compound  symmetry  system  theory  result
Cr3N  P6322  ε_biax = -3% in the (0001) plane  DFT (r2SCAN)  density of states within about 0.2 eV of the Fermi level 0.850 states/eV per atom; energy relative to the unstrained cell 29.30 meV/atom; mean in-plane stress, positive in tension -16.38 GPa
WO2  Fm-3m  -  DFT (LDA)  density of states within about 0.2 eV of the Fermi level 1.357 states/eV per atom; mean Fermi velocity 2.179 10⁵ m/s